| Formula | Space group | System | Theory | Result |
|---|---|---|---|---|
| trigonal Mg3Y3IrAgCu | P3 | - | vdW-DF3-opt2 | density of states within about 0.4 eV of the Fermi level 0.766 states/eV per atom |
| orthorhombic Sc8TeSe3 | Amm2 | - | r2SCAN | density of states within about 0.4 eV of the Fermi level 0.764 states/eV per atom; energy of mixing from Sc2Te and Sc2Se in the I4/mmm structure 16.26 meV/atom |
| tetragonal IrGaO4 | I41md | - | PBEsol | density of states within about 0.4 eV of the Fermi level 0.385 states/eV per atom; shear modulus (Hill average) 99.21 GPa; Young's modulus (Hill average) 261.6 GPa; elastic constant C11 454.0 GPa; elastic constant C12 65.44 GPa; elastic constant C13 170.9 GPa |
| tetragonal CaAg2Si2 | I4/mmm | neutral antisite silver on the calcium sublattice, supercell of 25 atoms | HSE06 | density of states within about 0.4 eV of the Fermi level 0.275 states/eV per atom |
| hexagonal titanium diboride | - | bismuth-for-titanium substitution, sublattice concentration 1/8 | vdW-DF-cx | density of states within about 0.4 eV of the Fermi level 0.229 states/eV per atom |
| Pd5Au | C2/m | - | HISS | density of states within about 0.4 eV of the Fermi level 1.057 states/eV per atom |
| tetragonal ditantalum silicide | I4/mcm | zinc-for-tantalum substitution, sublattice concentration 1/16 | optB88-vdW | density of states within about 0.4 eV of the Fermi level 0.566 states/eV per atom |
| cubic In3Ga | Pm-3m | - | LAK | density of states within about 0.4 eV of the Fermi level 0.427 states/eV per atom |
| trigonal La3CuAl3Si2 | P31m | - | r2SCAN+D3(BJ)-ATM | density of states within about 0.4 eV of the Fermi level 0.438 states/eV per atom |
| ZrMnIr | C2/m | - | PBEsol | density of states within about 0.4 eV of the Fermi level 0.937 states/eV per atom; largest spin moment on one atom 2.133 μB |
| orthorhombic TiW2MoAl12 | Pmm2 | neutral tungsten vacancy defect (site 2 of 2), supercell of 32 atoms | r2SCAN-L | density of states within about 0.4 eV of the Fermi level 0.345 states/eV per atom |
| orthorhombic Ni6Cu7Al | Amm2 | - | BEEF-vdW | density of states within about 0.4 eV of the Fermi level 0.901 states/eV per atom; largest spin moment on one atom 0.000 μB |